Simulation summary

crystal & space group & case & method & result \\
\hline
Ta3Co & #121 & - & DFT-PBE & mass density 15.19 g cm⁻³; formation energy with respect to competing phases 74 meV atom⁻¹; cohesive energy (E_coh) 7.47 eV/atom; N(E_F) 0.99 per eV per atom \\
TaW2ReB4 & Pmm2 & - & DFT-r2SCAN & mass density 15.44 g cm⁻³; cohesive energy (E_coh) 7.44 eV/atom; N(E_F) 0.43 per eV per atom \\
RbAu2Br6Cl & #9 & - & r2SCAN+rVV10 & mass density 5.32 g cm⁻³; formation energy with respect to competing phases 36 meV atom⁻¹; cohesive energy (E_coh) 2.46 eV/atom \\
PuV2O7 & #36 & - & DFT-r2SCAN & mass density 6.38 g cm⁻³; formation energy with respect to competing phases 61 meV atom⁻¹; cohesive energy (E_coh) 5.99 eV/atom \\
Cu2BeSiSe4 & I-4 & - & DFT-r2SCAN & mass density 5.07 g cm⁻³; formation energy with respect to competing phases 2 meV atom⁻¹; cohesive energy (E_coh) 3.81 eV/atom \\
Mg2Al2SbN5 & #4 & - & DFT-r2SCAN & mass density 4.04 g cm⁻³; formation energy with respect to competing phases 2 meV atom⁻¹; cohesive energy (E_coh) 4.68 eV/atom \\
TiVBr2Cl2 & #13 & - & r2SCAN+U+rVV10 & mass density 3.77 g cm⁻³; formation energy with respect to competing phases 143 meV atom⁻¹ \\
V5Pd & C2/m & - & DFT-PBE & mass density 7.31 g cm⁻³; formation energy with respect to competing phases 33 meV atom⁻¹; cohesive energy (E_coh) 5.16 eV/atom; N(E_F) 1.01 per eV per atom \\
FeRuP & #62 & - & DFT-r2SCAN & mass density 8.82 g cm⁻³; formation energy with respect to competing phases 27 meV atom⁻¹; cohesive energy (E_coh) 5.18 eV/atom; N(E_F) 0.51 per eV per atom \\
Fe3Sn2Sb & #191 & - & DFT-PBE & mass density 7.98 g cm⁻³; formation energy with respect to competing phases 44 meV atom⁻¹; cohesive energy (E_coh) 3.92 eV/atom; N(E_F) 0.69 per eV per atom \\
Li3UO4 & I4/mmm & - & r2SCAN+U & mass density 6.41 g cm⁻³; formation energy with respect to competing phases -37 meV atom⁻¹ \\
Ni4TeO8 & #12 & - & DFT-r2SCAN & mass density 5.78 g cm⁻³; formation energy with respect to competing phases 98 meV atom⁻¹; cohesive energy (E_coh) 4.38 eV/atom \\
BaCu2SiP3 & Ama2 & no spin & DFT-r2SCAN & mass density 4.70 g cm⁻³; cohesive energy (E_coh) 4.08 eV/atom; N(E_F) 0.25 per eV per atom \\
U4Al2C3 & P4/mmm & - & DFT-PBE & mass density 11.24 g cm⁻³; formation energy with respect to competing phases 92 meV atom⁻¹; cohesive energy (E_coh) 6.24 eV/atom; N(E_F) 2.13 per eV per atom \\
NaLiFe2Cl6 & #31 & - & DFT-r2SCAN & mass density 2.76 g cm⁻³; formation energy with respect to competing phases 42 meV atom⁻¹; cohesive energy (E_coh) 3.43 eV/atom \\
Li3GaO3 & #221 & - & r2SCAN+rVV10 & mass density 3.65 g cm⁻³; cohesive energy (E_coh) 4.38 eV/atom \\
Lu3IrAu2In3 & #189 & no spin & DFT-r2SCAN & mass density 12.58 g cm⁻³; cohesive energy (E_coh) 4.60 eV/atom; N(E_F) 0.533 per eV per atom \\
KSrCoH6 & F-43m & - & DFT-PBE & mass density 2.60 g cm⁻³; cohesive energy (E_coh) 2.52 eV/atom \\
Mn2CrCl6 & #58 & - & r2SCAN+U & mass density 3.02 g cm⁻³ \\
Cs3Fe2W9O30 & #1 & - & r2SCAN+U & mass density 6.70 g cm⁻³; formation energy with respect to competing phases 43 meV atom⁻¹ \\
Pd3Cu & Pm-3m & - & DFT-PBE & mass density 10.92 g cm⁻³; cohesive energy (E_coh) 3.73 eV/atom; N(E_F) 1.17 per eV per atom \\
VBO4 & #20 & - & DFT-r2SCAN & mass density 2.53 g cm⁻³; cohesive energy (E_coh) 6.19 eV/atom \\
LiFeF4 & #113 & - & r2SCAN+U & mass density 3.56 g cm⁻³; formation energy with respect to competing phases 0 meV atom⁻¹ \\
Au2TcI6 & R-3 & - & r2SCAN+rVV10 & mass density 7.05 g cm⁻³; formation energy with respect to competing phases 42 meV atom⁻¹; cohesive energy (E_coh) 2.65 eV/atom \\